Within r2SCAN meta-GGA, KIr2O4 in R-3m is found to have a magnetic moment of 0.00 μB/atom.

Within r2SCAN meta-GGA, LaNiGa in P21/c is found to have a magnetic moment of 0.00 μB/atom.

beta-HfNBr in R-3m was studied in r2SCAN+rVV10, where its magnetic moment equals 0.00 μB/atom.

Within r2SCAN+rVV10, AcI3 in P21/m is found to have a magnetic moment of 0.00 μB/atom.

Sc3BiAs in P4/nmm was studied in r2SCAN meta-GGA (remark: the magnetic order is undecided), where its magnetic moment equals 0.10 μB/atom.

Within r2SCAN+rVV10, Pb15GdAsS15 in R-3m (remark: the magnetic order is undecided) is found to have a magnetic moment of 0.22 μB/atom.

Li11Ti24N36 in Pmmm was studied in r2SCAN meta-GGA, where its magnetic moment equals 0.00 μB/atom.

PdAu3 in I4/mmm was studied in r2SCAN meta-GGA, where its magnetic moment equals 0.00 μB/atom.

Within r2SCAN+rVV10, Sr3BSbN2 in Pnma is found to have a magnetic moment of 0.00 μB/atom.

Within r2SCAN meta-GGA, InSbO4 in I41md is found to have a magnetic moment of 0.00 μB/atom.

Ba2Zr6N9 in P-1 was studied in r2SCAN meta-GGA, where its magnetic moment equals 0.00 μB/atom.

CdZn2SiAs2S2 in P-4m2 was studied in r2SCAN meta-GGA, where its magnetic moment equals 0.00 μB/atom.

Co2Pt3Ga in Immm was studied in r2SCAN meta-GGA, where its magnetic moment equals 0.78 μB/atom.

LiY2SbO6 in R3 was studied in r2SCAN meta-GGA, where its magnetic moment equals 0.00 μB/atom.

Within r2SCAN meta-GGA, ScNi2Si3 in I4/mmm is found to have a magnetic moment of 0.00 μB/atom.

Cs3Sc7Zr3S15 in Cm was studied in r2SCAN meta-GGA, where its magnetic moment equals 0.00 μB/atom.

Sr5Nb2O10 in P21 was studied in r2SCAN+rVV10, where its magnetic moment equals 0.00 μB/atom.

K3Ti8Sb6Te4 in R-3m was studied in r2SCAN+rVV10, where its magnetic moment equals 0.00 μB/atom.

Li2TaNbO4 in P-6m2 was studied in r2SCAN meta-GGA, where its magnetic moment equals 0.00 μB/atom.

Within r2SCAN+U, Ca2Nd2FeNb3O14 in P2/c (remark: 4f moments left out) is found to have a magnetic moment of 0.00 μB/atom.

Within r2SCAN meta-GGA, CoNiGa3 in P3m1 is found to have a magnetic moment of 0.00 μB/atom.

Nb2Mo2O11 in P21212 was studied in r2SCAN meta-GGA, where its magnetic moment equals 0.00 μB/atom.

Within r2SCAN meta-GGA, Sc4NiSi8 in Pmm2 is found to have a magnetic moment of 0.00 μB/atom.

Within HSE06 hybrid DFT, Lu2TiO5 in Pnma is found to have a magnetic moment of 0.00 μB/atom.

Within r2SCAN+rVV10, NaMg2GaTe4 in Pc is found to have a magnetic moment of 0.00 μB/atom.

GdAg24AlRh6F48 in P1 was studied in r2SCAN meta-GGA (remark: the magnetic order is undecided), where its magnetic moment equals 0.09 μB/atom.

NiZn3 in Pm-3m was studied in r2SCAN meta-GGA, where its magnetic moment equals 0.00 μB/atom.

Within r2SCAN+D4, Ti2Sb3S4 in P-1 is found to have a magnetic moment of 0.00 μB/atom.

Cr7IrNb8O32 in P-1 was studied in r2SCAN+U (remark: the magnetic order is undecided), where its magnetic moment equals 0.06 μB/atom.

Within PBE0, Ba3Sr3Be2O8 in R32 is found to have a magnetic moment of 0.00 μB/atom.

Ir3CuSn4 in Pmn21 was studied in r2SCAN meta-GGA, where its magnetic moment equals 0.00 μB/atom.

Within r2SCAN meta-GGA, CsBa2Mo2ReO12 in C2/c is found to have a magnetic moment of 0.00 μB/atom.